Simulation summary

[PET-OMat-S (machine-learned potential)] Ni2 Rh4 Ta1 W1 in Cm, No. 8, (2+2) SL: isotropic shear modulus μ (Hill approximation) = 115.9 GPa, Young's modulus (Voigt–Reuss–Hill average) = 301.7 GPa, Voigt-Reuss-Hill Poisson ratio ν_VRH = 0.302, aggregate compressional wave velocity VP = 5.518 km/s, transverse acoustic velocity vT in polycrystalline form = 2.938 km/s, θD from the mean sound velocity = 407.2 K
[EAM (force field)] Cu3 Ni3 Ta2 in P-6m2, No. 187: isotropic shear modulus μ (Hill approximation) = 72.09 GPa, Young's modulus (Voigt–Reuss–Hill average) = 193.3 GPa, second-order elastic constant C11 = 321.8 GPa, second-order elastic constant C12 = 165.2 GPa, second-order elastic constant C13 = 125.4 GPa, second-order elastic constant C33 = 341.4 GPa
[LDA] Ag1 Ga1 S1 Se1 in Pmm2, No. 25, (1+1) SL: isotropic shear modulus μ (Hill approximation) = 21.38 GPa, Young's modulus (Voigt–Reuss–Hill average) = 58.45 GPa, maximum zone-centre phonon frequency ω_max of the modelled cell = 330.2 cm^-1, Voigt-Reuss-Hill Poisson ratio ν_VRH = 0.367, aggregate compressional wave velocity VP = 4.308 km/s, transverse acoustic velocity vT in polycrystalline form = 1.976 km/s
[PET-MAD-S 1.6 (machine-learned potential)] As2 La1 Te2 Y1 in Pmc21, No. 26, (1+1) SL: isotropic shear modulus μ (Hill approximation) = 31.88 GPa, Young's modulus (Voigt–Reuss–Hill average) = 80.27 GPa, maximum zone-centre phonon frequency ω_max of the modelled cell = 200.2 cm^-1, Voigt-Reuss-Hill Poisson ratio ν_VRH = 0.259, aggregate compressional wave velocity VP = 3.931 km/s, transverse acoustic velocity vT in polycrystalline form = 2.242 km/s
[PET-OMat-S (machine-learned potential)] LaPdGe2Si in I4mm: isotropic shear modulus μ (Hill approximation) = 42.59 GPa, Young's modulus (Voigt–Reuss–Hill average) = 110.9 GPa, second-order elastic constant C11 = 145.6 GPa, second-order elastic constant C12 = 62.18 GPa, second-order elastic constant C13 = 71.48 GPa, second-order elastic constant C33 = 138.2 GPa
[PET-OMat-S (machine-learned potential)] Al2 In1 P1 Sb2 in Imm2, No. 44: isotropic shear modulus μ (Hill approximation) = 28.40 GPa, Young's modulus (Voigt–Reuss–Hill average) = 72.06 GPa, Voigt-Reuss-Hill Poisson ratio ν_VRH = 0.268, empirically estimated Vickers hardness = 4.289 GPa, aggregate compressional wave velocity VP = 4.576 km/s, transverse acoustic velocity vT in polycrystalline form = 2.575 km/s
[SevenNet-0+D3(BJ) (machine-learned potential)] Al1 Ga1 S1 Se1 in P3m1, No. 156: isotropic shear modulus μ (Hill approximation) = 13.63 GPa, Young's modulus (Voigt–Reuss–Hill average) = 34.48 GPa, second-order elastic constant C11 = 77.37 GPa, second-order elastic constant C12 = 28.93 GPa, second-order elastic constant C13 = 2.20 GPa, second-order elastic constant C33 = 31.52 GPa
[PET-OMAD-S+D3(BJ) (machine-learned potential)] K2Al2SeS3 in Cm: isotropic shear modulus μ (Hill approximation) = 38.81 GPa, Young's modulus (Voigt–Reuss–Hill average) = 95.44 GPa, maximum zone-centre phonon frequency ω_max of the modelled cell = 431.9 cm^-1, Voigt-Reuss-Hill Poisson ratio ν_VRH = 0.230, aggregate compressional wave velocity VP = 5.897 km/s, transverse acoustic velocity vT in polycrystalline form = 3.494 km/s
[EAM (force field)] Zr2Ta2FeCo in P4212, 1 + 1 superlattice: isotropic shear modulus μ (Hill approximation) = 53.19 GPa, Young's modulus (Voigt–Reuss–Hill average) = 143.1 GPa, Voigt-Reuss-Hill Poisson ratio ν_VRH = 0.345, aggregate compressional wave velocity VP = 4.556 km/s, transverse acoustic velocity vT in polycrystalline form = 2.216 km/s, θD from the mean sound velocity = 289.2 K
[PET-MAD-S 1.6 (machine-learned potential)] Ag1 Al1 in P-6m2, No. 187, (3+3) SL: isotropic shear modulus μ (Hill approximation) = 20.53 GPa, Young's modulus (Voigt–Reuss–Hill average) = 57.24 GPa, Voigt-Reuss-Hill Poisson ratio ν_VRH = 0.394, aggregate compressional wave velocity VP = 4.177 km/s, transverse acoustic velocity vT in polycrystalline form = 1.749 km/s, θD from the mean sound velocity = 230.5 K
[PET-OMat-S (machine-learned potential)] Cr1 Ni6 W1 in P4/mmm, No. 123, (1+1) SL: isotropic shear modulus μ (Hill approximation) = 87.88 GPa, Young's modulus (Voigt–Reuss–Hill average) = 231.3 GPa, second-order elastic constant C11 = 361.2 GPa, second-order elastic constant C12 = 107.8 GPa, second-order elastic constant C13 = 170.2 GPa, second-order elastic constant C33 = 267.1 GPa
[PET-OMat-S (machine-learned potential)] Al1 In1 N1 Ti2 in P2/c, No. 13, (2+2) SL: isotropic shear modulus μ (Hill approximation) = 35.82 GPa, Young's modulus (Voigt–Reuss–Hill average) = 96.38 GPa, Voigt-Reuss-Hill Poisson ratio ν_VRH = 0.345, aggregate compressional wave velocity VP = 5.319 km/s, transverse acoustic velocity vT in polycrystalline form = 2.586 km/s, θD from the mean sound velocity = 346.2 K
[PET-OMat-S (machine-learned potential)] Gd1 Pd1 Ru1 in Imma, No. 74: isotropic shear modulus μ (Hill approximation) = 53.93 GPa, Young's modulus (Voigt–Reuss–Hill average) = 143.9 GPa, maximum zone-centre phonon frequency ω_max of the modelled cell = 248.1 cm^-1, Voigt-Reuss-Hill Poisson ratio ν_VRH = 0.334, aggregate compressional wave velocity VP = 4.458 km/s, transverse acoustic velocity vT in polycrystalline form = 2.226 km/s
[PET-OMat-S+D3(BJ) (machine-learned potential)] Ag1 Cu1 N4 P2 in P2221, No. 17, (2+2) SL: isotropic shear modulus μ (Hill approximation) = 78.94 GPa, Young's modulus (Voigt–Reuss–Hill average) = 208.1 GPa, Voigt-Reuss-Hill Poisson ratio ν_VRH = 0.318, aggregate compressional wave velocity VP = 7.114 km/s, transverse acoustic velocity vT in polycrystalline form = 3.675 km/s, θD from the mean sound velocity = 563.4 K
[MACE-MPA-0 (machine-learned potential)] Ag1 S2 Sc1 in I-42d, No. 122: isotropic shear modulus μ (Hill approximation) = 7.70 GPa, Young's modulus (Voigt–Reuss–Hill average) = 21.94 GPa, second-order elastic constant C11 = 52.27 GPa, second-order elastic constant C12 = 46.03 GPa, second-order elastic constant C13 = 47.42 GPa, second-order elastic constant C33 = 53.62 GPa
[SevenNet-0 (machine-learned potential)] Ca1 H2 Li4 P2 Pb1 in C2/m, No. 12, (2+2) SL: isotropic shear modulus μ (Hill approximation) = 22.68 GPa, Young's modulus (Voigt–Reuss–Hill average) = 57.61 GPa, Voigt-Reuss-Hill Poisson ratio ν_VRH = 0.270, aggregate compressional wave velocity VP = 4.494 km/s, transverse acoustic velocity vT in polycrystalline form = 2.523 km/s, θD from the mean sound velocity = 333.1 K